DFT results

MAB phase Mn2AlB2, substrate: Mg(0001) by r2SCAN+rVV10 → ε_misfit on Mg(0001) (best simple lattice match) 7.3 %, smallest commensurate supercell area on Mg(0001) with at most 2% strain 105 Å²